Computed values

Calculations on Mg₂Hg₂SSe₃ (No. 156) with HSE06 yield a formation enthalpy of -0.85 eV/atom.

Calculations on Cu₂O (No. 63) with SevenNet-0 (machine-learned potential) (remark: doubtful: it relaxed to a cell whose proportions differ from the given one's by over 8%) yield a formation enthalpy of -0.41 eV/atom. Experimentally, Cu2O (cuprite, Pn-3m) has a formation enthalpy of -40.3 kcal/mol (298 K).

With PBEsol, we obtain for Ca₂Ag₂Al (No. 71) a formation enthalpy of -0.34 eV/atom.

With LDA, we obtain for AgBi3O6 (P2/m) (remark: doubtful: it includes the strain energy of another functional's geometry) a formation enthalpy of -1.23 eV/atom.